DFT results

At the HISS level, Cu2Se2SiTe2Zn (space group Fmm2) (-1% uniaxial strain along [001]) shows a volume of 23.8 Å³ per atom.
According to EAM (force field), Zr4CoPd (space group I422) has a volume of 19.8 Å³ per atom.
At the HSE03 level, Ti4MoPt (space group P4/mmm) shows a volume of 15.9 Å³ per atom.
According to PET-MAD-S 1.6 (machine-learned potential), I4K2Te (space group I4/mmm) has a volume of 44.5 Å³ per atom.